DFT results

At the PET-OMat-S (machine-learned potential) level, ZnCdSb2P2 (space group Pm) (1 + 1 superlattice) shows a bulk modulus of 43 GPa.
At the LAK level, Ag2AsPSe2 (space group P2_1/m) (1 + 1 superlattice) (remark: doubtful: the average over energy may be far from the value at the Fermi level itself, and can even change the other way) shows a N(E) within ~0.4 eV of E_F of 0.144 states/eV per atom.
At the HSE06+D3 level, GeSe2 (space group P2_1/c) shows a calculated VBM–CBM gap of 2.47 eV. Measurements on GeSe2 (amorphous) find an optical gap of 2.2 eV (optical absorption).
According to MACE-MPA-0 (machine-learned potential), PdPbSe (space group Pca2_1) has a bulk modulus of 59 GPa.
According to r2SCAN+D3(BJ), a sheet of Mg2Ga2S5 (two layers, turned 180°, S over S) has a calculated min. direct gap of 1.910 eV.
At the r²SCAN level, Y2MoO2 (space group I4/mmm) shows a modulus of rigidity (Hill average) of 40.74 GPa, an E_VRH of 104.9 GPa, an elastic stiffness constant C11 of 149.2 GPa, an elastic stiffness constant C12 of 82.13 GPa, an elastic stiffness constant C13 of 48.45 GPa and an elastic stiffness constant C33 of 106.7 GPa.
According to r²SCAN, Ca2Pt2Al (space group Immm) has a cell volume per atom of 21.3 Å³ per atom.
At the PET-OMat-S (machine-learned potential) level, Zr8Co2IrPt (space group P42_12) (2 + 2 superlattice) shows a cell volume per atom of 19.5 Å³ per atom.